At the r²SCAN level, CoZr3Hf3Sb2 [P-62m] shows a volume of 20.8 Å³ per atom.